{"formula": "UBi2O6", "sg": "P-3m1", "case": "(10-11) surface, 9.5 Å film", "xc": "r²SCAN", "electron affinity [eV]": 4.48}
{"formula": "wurtzite-derived beryllium silicon nitride", "case": "neutral Be on the Si site (Be_Si), 32-atom supercell", "xc": "mBJ", "net spin moment of the cell [μB]": 1.948, "largest spin moment on one atom [μB]": 0.558}
{"formula": "AgGaSe2O8", "sg": "#12", "case": "neutral Ag on the Ga site (Ag_Ga), 48-atom supercell, referenced to the pure elements", "xc": "r²SCAN", "formation energy [eV]": 5.65}
{"formula": "titanium orthosilicate", "sg": "#113", "xc": "LDA", "remark": "doubtful: it includes the strain energy of another functional's geometry", "formation energy [eV/atom]": -3.22}
{"formula": "CuAu5Sn4", "sg": "I4", "xc": "PBEsol", "lowest optical phonon at the zone centre (negative if imaginary) [cm⁻¹]": 38.83}
{"formula": "In3Ga2AlGeSb5", "sg": "#5", "case": "near pair", "xc": "r²SCAN", "interaction energy of the pair (negative for attraction) [eV]": 0.072}
{"formula": "FePt2", "case": "(10-10)-cut slab, roughly 15 Å in thickness, outermost Fe sites occupied by Mn", "xc": "HSE06", "work function [eV]": 4.38}
{"formula": "Li3TaO4", "sg": "C2/m", "xc": "r²SCAN", "lattice constant a [Å]": 9.821, "lattice constant b [Å]": 3.041, "lattice constant c [Å]": 5.113}